{"compound": "silicon-rich hydrogenated amorphous silicon nitride (SiN:H) with 13% H (modelled as Si52N56H16)", "system": "reaction Si-N + HF → Si-F + H-N of one molecule with one Si-N bond, lowest found in a search over such bonds", "method": "r2SCAN+rVV10", "remark": "this method missed its lab check on reaction energies; the glass is a bond-switching model", "overall reaction energy from the free gas molecule and guest-free glass to the product (negative if downhill) [eV]": -1.91}
{"compound": "elementary step Ru(acac)(CO)2* → Ru(CO)2* + acac* over Ru(10-11)", "system": "acac: acetylacetonate", "method": "RPBE//rev-vdW-DF2", "remark": "this method puts whole depositions too far uphill", "ΔE_rxn (species adsorbed separately) [eV]": 0.01}
{"compound": "bare Mo(110)", "system": "reaction MoO2Cl2 → MoO2Cl* + Cl* at a full inhibitor layer of trichloro(propyl)silane (bound by Si(nPr)Cl3 → SiC3H7* + 3 Cl*; 2.0 per nm²), 1.54 nm² cell", "method": "optB88-vdW//r2SCAN+rVV10", "remark": "not checked against measurements; the inhibitors move aside, over an unknown barrier", "energy change of reaction from isolated reactants to adsorbed products [eV]": -1.21}
{"compound": "amorphous Al2SiO5 network", "system": "reaction Si-O + HF → Si-F + H-O of one molecule with one Si-O bond, one bond selected for low product energy, r = 1.61 Å, CN(attacked Si) = 4 O, CN(leaving O) = 1 Si + 1 Al, angle at the leaving atom 155°", "method": "r2SCAN+rVV10", "remark": "this method missed its lab check on reaction energies; a learned potential made the glass; other bonds change too; the search is unsure in glasses with a metal; the molecule splits at another bond first", "overall reaction energy from the free gas molecule and guest-free glass to the product (negative if downhill) [eV]": -1.21}
{"compound": "elementary step SiH3SiHSiH3* + * → SiH3SiH* + SiH3* on Si-terminated TaSi2(10-12)", "method": "RPBE//rev-vdW-DF2", "remark": "not checked against measurements; an adsorbate has partly split", "ΔE_rxn (species adsorbed separately) [eV]": -0.67}
{"compound": "a-TiO2 with a surface OH coverage of 4.1 per nm²", "system": "reaction pyridine → C5H5N(H)* (in which the surface's O-H bond parts, with what it took from the surface in brackets), supercell area of 1.46 nm²", "method": "optB88-vdW//r2SCAN+rVV10", "remark": "not checked against measurements; one patch of a glass that a learned potential made", "energy change of reaction from isolated reactants to adsorbed products [eV]": -1.61}
{"compound": "(2×1)-reconstructed Si(100) carrying one Br on every dimer atom", "system": "etch step (*Si)SiBr3 → *SiBr + SiBr2(g) (SiBr2 leaving; once the site has reacted with 2 HBr), cell area 1.18 nm²", "method": "RPBE//r2SCAN+rVV10", "remark": "not checked against measurements; includes the strain of a crowded layer", "reaction energy to the adsorbed products, before desorption [eV]": -0.98}
{"compound": "amorphous MoO3 with 4.1 × 10¹⁴ OH/cm² (model of Mo native oxide)", "system": "reaction O-H* + MoCl5 → O-MoCl4* + HCl at a full inhibitor layer of aniline (bound by aniline + OH* → C6H6N* + H2O; 2.7 per nm²), less one molecule per cell,, supercell area of 1.46 nm²", "method": "r2SCAN+rVV10", "remark": "not checked against measurements; one patch of a glass that a learned potential made", "energy change of reaction from isolated reactants to adsorbed products [eV]": -1.22}
{"compound": "splitting of adsorbed CHC into adsorbed C2 and one hydrogen adatom on the nitrogen-terminated (10-11) plane of epsilon-phase TaN", "method": "optB88-vdW//rev-vdW-DF2", "remark": "not checked against measurements", "ΔE_rxn (species adsorbed separately) [eV]": -0.46}
{"compound": "the reaction Ir(cyclo[C(CH2)CHCHCHCH])* → Ir* + cyclo[C(CH2)CHCHCHCH]* on Ir(111)", "method": "r2SCAN+rVV10//rev-vdW-DF2", "remark": "this method puts whole depositions too far uphill", "ΔE_rxn (species adsorbed separately) [eV]": 0.05}
{"compound": "a-SiO2 with a surface OH coverage of 4.1 per nm²", "system": "reaction [CH3O3S]* + Hf(NMe2)4 → NMe2* + [CH3O3S]Hf(NMe2)3 (Hf(NMe2)4 = tetrakis(dimethylamido)hafnium) at a full inhibitor layer of methanesulfonic acid (bound by MeSO3H + OH* → CH3SO3* + H2O; 3.4 per nm²), less one molecule per cell,, supercell area of 1.45 nm²", "method": "ωB97M-V//r2SCAN+rVV10", "remark": "not checked against measurements; one patch of a glass that a learned potential made; the slab has a lower form", "energy change of reaction from isolated reactants to adsorbed products [eV]": -1.55}
{"compound": "bare Co(0001)", "system": "reaction Hf(NMe2)4 → C8H23HfN4* + H* (by C-H scission; Hf(NMe2)4 = tetrakis(dimethylamido)hafnium) at a full inhibitor layer of aniline (bound by aniline → C6H6N* + ½ H2; 2.0 per nm²), 1.47 nm² cell", "method": "rev-vdW-DF2//r2SCAN+rVV10", "remark": "not checked against measurements; the inhibitors move aside, over an unknown barrier", "energy change of reaction from isolated reactants to adsorbed products [eV]": -0.44}
{"compound": "clean TiN(100)", "system": "reaction BuSH → SBu* + H* (by S-H scission, with the H going to the surface's N; BuSH = butanethiol), supercell area of 1.16 nm²", "method": "RPBE//r2SCAN+rVV10", "remark": "not checked against measurements", "energy change of reaction from isolated reactants to adsorbed products [eV]": 0.32}
{"compound": "reaction Mo(N(CH3)2)4* + H* → Mo(N(CH3)2)3* + HN(CH3)2* on Si-terminated Mo3Si(110)", "method": "optB88-vdW//rev-vdW-DF2", "remark": "this method puts whole depositions too far uphill; an adsorbed state has a lower form, perhaps behind a barrier", "ΔE_rxn (species adsorbed separately) [eV]": -3.35}
{"compound": "decomposition of adsorbed SiH2SiH2 to 2 SiH2* on tetragonal WSi2(112) terminated by Si", "method": "rev-vdW-DF2", "remark": "not checked against measurements", "ΔE_rxn (species adsorbed separately) [eV]": -0.17}
{"compound": "step in which adsorbed Al(C2H5)3Cl and adsorbed NiCl react to give adsorbed Al(C2H5)2Cl and adsorbed Ni(C2H5)Cl on Al/Ni-terminated NiAl(110)", "method": "optB88-vdW//rev-vdW-DF2", "remark": "this method puts whole depositions too far uphill", "ΔE_rxn (species adsorbed separately) [eV]": -0.81}
{"compound": "reaction N2* → 2 N* on Al-terminated Al3Ta(110)", "method": "optB88-vdW//rev-vdW-DF2", "remark": "not checked against measurements", "ΔE_rxn (species adsorbed separately) [eV]": -1.74}
{"compound": "the reaction SiBrI2* → SiI2* + Br* on Si-terminated TiSi(210) (axes b < c < a)", "method": "RPBE//rev-vdW-DF2", "remark": "not checked against measurements; a bond is so stretched that an adsorbate may be little more than its pieces", "ΔE_rxn (species adsorbed separately) [eV]": -0.09}
{"compound": "elementary step CH3C(O)CHCCH2* + * → CH3C(CH)O* + CH2C* on Si-terminated NiSi2(111)", "method": "rev-vdW-DF2", "remark": "not checked against measurements", "ΔE_rxn (species adsorbed separately) [eV]": 0.66}
{"compound": "amorphous Si40O40N18C10H14 cell representing SiOCN with 11 at.% H", "system": "reaction Si-O + NH3 → Si-NH2 + H-O of one molecule with one Si-O bond, at one 1.68 Å bond picked for a low transition state, with the attacked Si bonded to 2 O, 1 N and 1 C, and the leaving O to 2 Si at an angle of 153° to the bond", "method": "rev-vdW-DF2 on r2SCAN+rVV10 geometries", "remark": "the same calculation in r2SCAN+rVV10 missed its lab check on reaction energies; the glass is a bond-switching model", "overall reaction energy from the free gas molecule and guest-free glass to the product (negative if downhill) [eV]": -0.02}
{"compound": "Al–ligand bond scission in Al(N(CH3)2)3* giving Al(N(CH3)2)2* + N(CH3)2* on the Al/Ir termination of IrAl(110)", "method": "optB88-vdW//rev-vdW-DF2", "remark": "this method puts whole depositions too far uphill", "ΔE_rxn (species adsorbed separately) [eV]": -0.03}
{"compound": "reaction Sc(acac)3* → Sc(acac)2* + acac* on Sc/Si-terminated ScSi(010) (axes c < a < b)", "system": "acac: acetylacetonate", "method": "rev-vdW-DF2", "remark": "this method puts whole depositions too far uphill; the program warned about an electronic state", "ΔE_rxn (species adsorbed separately) [eV]": -0.85}
{"compound": "non-crystalline Si3N4 with 4.3 surface NH2 and 4.3 surface NH per square nanometer", "system": "reaction CHO2* + H* → H2 + CO2* at a full inhibitor layer of HCOOH (bound by HCOOH + NH2* → CHO2* + NH3; 4.3 per nm²), supercell area of 1.16 nm²", "method": "ωB97M-V//r2SCAN+rVV10", "remark": "r2SCAN+rVV10 missed its lab check on layers' densities and losses; its edge-sharing tetrahedra may be unusually reactive; one patch of a glass that a learned potential made; the gaseous product is hardly bound there; the slab has a lower form", "reaction energy ΔE, products in the adsorbed state [eV]": 3.23}
{"compound": "reaction Cu(cod)* + O* → Cu(cyclo[CH2CH2CHCHCH2CHCHCH])* + OH* on Cu(111)", "system": "cod: 1,5-cyclooctadiene", "method": "RPBE//rev-vdW-DF2", "remark": "this method puts whole depositions too far uphill", "ΔE_rxn (species adsorbed separately) [eV]": 0.42}
{"compound": "reaction Ru(PF3)* → Ru* + PF3* on Ru/Si-terminated CsCl-type RuSi(110)", "method": "optB88-vdW//rev-vdW-DF2", "remark": "this method puts whole depositions too far uphill", "ΔE_rxn (species adsorbed separately) [eV]": 0.14}
{"compound": "H-covered Si(001)-2×1 with rebonded SB steps", "system": "reaction H* + H* → H2(g) (recombinative desorption) at two neighbouring rebonded atoms at a step's foot (Ge-H and Ge-H), surface supercell of 4.73 nm²", "method": "RPBE//r2SCAN+rVV10", "remark": "not checked against measurements", "reaction energy with products at infinite separation [eV]": 1.35, "reaction energy to the adsorbed products, before desorption [eV]": 1.37, "E_des of the gaseous product [eV]": -0.02}
{"compound": "H-covered Ge(001)-2×1 doped with a single B atom at the first atom's dimer-partner site", "system": "reaction H* + H* → H2(g) (recombinative desorption) at neighbouring atoms of two dimers in one row (Ge-H and Ge-H), B left uncapped by H, simulation cell 2.56 nm² in area", "method": "r2SCAN+rVV10", "remark": "not checked against measurements", "reaction energy with products at infinite separation [eV]": 1.51, "reaction energy to the adsorbed products, before desorption [eV]": 1.44, "E_des of the gaseous product [eV]": 0.06}
{"compound": "the reaction CHC(C)C* → CCC* + CH* on Ni(111)", "method": "rev-vdW-DF2", "remark": "not checked against measurements", "ΔE_rxn (species adsorbed separately) [eV]": -0.46}
{"compound": "fluorinated monoclinic ZrO2(-111), with 18.0 F per nm²", "system": "etch step HBr(g) → Br (on 1 Zr) + H (on 1 O) (HBr splitting its H-Br bond, starting over Zr and O), 1.33 nm² cell", "method": "RPBE//r2SCAN+rVV10", "remark": "not checked against measurements; a surface atom is also pulled from its site; the surface is metastable, as it has a lower form", "product energy minus the sum of the isolated reactant energies [eV]": 0.73}
{"compound": "CH3NCH2* → CH3NCH* + H* on the Al-terminated Al3Ti(110) surface", "method": "optB88-vdW//rev-vdW-DF2", "remark": "not checked against measurements", "ΔE_rxn (species adsorbed separately) [eV]": 0.19}
{"compound": "(0001) surface of fluorinated α-Al2O3, 15.3 F atoms/nm²", "system": "ligand transfer F* + Hhfac → hfac* + HF, which hands hfac to a top Al atom (originally bonded to 3 O and 3 F), cell area 1.37 nm²", "method": "rev-vdW-DF2//r2SCAN+rVV10", "remark": "not checked against measurements; the ligand ends on another atom", "reaction energy from the separated reactants to the separated products [eV]": 1.90}
{"compound": "SiCl3OCH(CH3)2* → SiCl2OCH(CH3)2* + Cl* on C49 TiSi2(021) (Si-terminated, a < c < b setting)", "method": "rev-vdW-DF2", "remark": "not checked against measurements", "ΔE_rxn (species adsorbed separately) [eV]": -1.17}